DFT results

## bare Mo(110) slab, surface Mo atom (bonded to 10 Mo, and to C and O of the adsorbate; level with the adsorbate-free surface's top heavy atom; one of 6 alike) beside the adsorbed product of the step Mo(CO)6 → Mo(CO)5* + CO*, at a coverage of 0.89/nm²
r2SCAN ΔSCF on r2SCAN+rVV10 geometries results
remark: its lab check passed, but had no case like this; the product may have lower forms
Mo 3d5/2 core-electron binding energy (CEBE) from E_F on a scale anchored to one measured line: 227.81 eV
Mo 3d5/2 BE shift from the substrate signal: -0.08 eV
Mo 3d5/2 initial-state shift vs. the substrate line: 0.05 eV
final-state contribution to the Mo 3d5/2 core-level shift relative to the substrate peak: -0.13 eV